Simulation summary

Crystal & Symmetry & Case & Theory & Remark & Result \\
\hline
GaN(10$\bar{1}$0) passivated with one NH$_{2}$ group on every outermost Ga and one H atom on every outermost N & - & band of the symmetric C-H stretch of CH3 bonded to Si (3 modes per cell) at the reacting site after the step N-H* + SiMe3(NMe2) → N-SiMe3* + HNMe2, computational cell 1.0 nm² in area & DFT-PBEsol & another conformer than in r2SCAN+rVV10; the product may have lower forms & mean length of the stretching bonds 1.105 Å \\
4H-SiC & P6$_{3}$mc & As$_{\mathrm{i}}$ defect, dopant-favourable growth limit, μ_As − μ_As(elemental) = 0 eV & r²SCAN with HSE06 band edges & a lower state may be missing; the guest may have taken a host atom's site; not checked against measurements & formation energy with Fermi level in mid gap 9.20 eV \\